{"formula": "Fr2RuO2F4", "sg": "C2/m", "xc": "r2SCAN", "Vzz at the O nucleus [×10²¹ V/m²]": -7.86, "oxygen electric field gradient (EFG) asymmetry parameter": 0.02, "O quadrupolar coupling constant CQ (absolute value) [MHz]": 4.86, "highest O NQR frequency [MHz]": 1.46, "Vzz at the F nucleus [×10²¹ V/m²]": 16.0, "fluorine electric field gradient (EFG) asymmetry parameter": 0.13}
{"formula": "SrMgNi", "sg": "Immm", "xc": "r2SCAN", "Vzz at the Sr nucleus [×10²¹ V/m²]": 1.46, "strontium electric field gradient (EFG) asymmetry parameter": 0.45, "Sr quadrupolar coupling constant CQ (absolute value) [MHz]": 10.8, "highest Sr NQR frequency [MHz]": 1.77, "Vzz at the Mg nucleus [×10²¹ V/m²]": 0.79, "magnesium electric field gradient (EFG) asymmetry parameter": 0.94}